Calculated properties

Ca on Y's site next to N on O's site in cubic Y2O3 (Ia-3) (charge -1, spin 1/2, on the Y site with 6 O at a mean 2.28 Å, about C1 symmetry, nucleus: Ca with 5 O at 2.29 to 2.41 Å and 1 N at 2.51 Å, part of the defect, 2.51 Å from the atom with the most spin) was studied in PBEsol on HSE06 geometries, where its quadrupole coupling eQVzz/h of ⁴³Ca equals 1.99 MHz and its net spin on the atom (in its Voronoi cell) equals 0.032 electrons.

Aluminum-site calcium adjacent to oxygen-site chlorine in corundum (Al2O3) (charge +1, spin 1/2, about C1 symmetry, nucleus: Ca with 7 O at 2.09 to 2.86 Å and 1 Cl at 2.51 Å, part of the defect, 4.0 Å from the atom with the most spin) was studied in r2SCAN on HSE06 geometries, where its quadrupole coupling eQVzz/h of ⁴³Ca equals -5.14 MHz and its net spin on the atom (in its Voronoi cell) equals 0.017 electrons.

Gallium-site calcium adjacent to gallium-site zirconium in beta-Ga2O3 (C2/m) (charge +1, spin 1/2, on the Ga site with 6 O at a mean 2.00 Å and the Ga site with 6 O at a mean 2.00 Å, about C1 symmetry, nucleus: Ca with 6 O at 2.15 to 2.31 Å, part of the defect, 2.29 Å from the atom with the most spin) was studied in hybrid DFT (HSE06), where its quadrupole coupling eQVzz/h of ⁴³Ca equals -3.54 MHz, its field-gradient asymmetry η equals 0.74, its net spin on the atom (in its Voronoi cell) equals -0.001 electrons, its net s spin on the atom (in its PAW sphere) equals -0.001 electrons and its net d spin on the atom (in its PAW sphere) equals -0.001 electrons.

Within hybrid DFT (HSE06), aluminum-site calcium adjacent to aluminum-site calcium in wurtzite AlN (charge -1, spin 1/2, about Cs symmetry, nucleus: Ca with 5 N at 2.17 to 2.81 Å, part of the defect, 2.27 Å from the atom with the most spin) is found to have a quadrupole coupling eQVzz/h of ⁴³Ca of -4.00 MHz, a field-gradient asymmetry η of 0.16, a net spin on the atom (in its Voronoi cell) of 0.011 electrons, a net p spin on the atom (in its PAW sphere) of 0.003 electrons and a net d spin on the atom (in its PAW sphere) of 0.007 electrons.

Within PBEsol on HSE06 geometries, gallium-site calcium adjacent to gallium-site zinc in hexagonal GaN (charge -1, spin 1/2, about Cs symmetry, nucleus: Ca with 4 N at 2.21 to 2.26 Å, part of the defect, 2.23 Å from the atom with the most spin) is found to have a quadrupole coupling eQVzz/h of ⁴³Ca of -1.49 MHz and a net spin on the atom (in its Voronoi cell) of 0.035 electrons.

Within PBEsol on HSE06 geometries, Ca on Hf's site next to Si on Hf's site in monoclinic HfO2 (P21/c) (charge -1, spin 1/2, about C1 symmetry, nucleus: Ca with 7 O at 2.19 to 2.78 Å, part of the defect, 2.78 Å from the atom with the most spin) (remark: this charge is never the stable one) is found to have a quadrupole coupling eQVzz/h of ⁴³Ca of -5.77 MHz and a net spin on the atom (in its Voronoi cell) of 0.004 electrons.